Simulation summary

3C-GaP, Ru atom occupying a Ga lattice site; DD-RSH-CAM; minimum Ru–P interatomic distance in charge state -2: 2.24 Å; off-center displacement of Ru (charge state -2): 0.20 Å
zinc blende InP (F-43m), Ru interstitial; r2SCAN+rVV10 (remark: this charge state isn't settled); minimum Ru–P interatomic distance in charge state +2: 2.32 Å; minimum Ru–P interatomic distance in charge state +1: 2.33 Å
zinc blende AlP (F-43m), Ru atom occupying an Al lattice site; r2SCAN meta-GGA (remark: this charge state isn't settled); minimum Ru–P interatomic distance in charge state -1: 2.31 Å; off-center displacement of Ru (charge state -1): 0.03 Å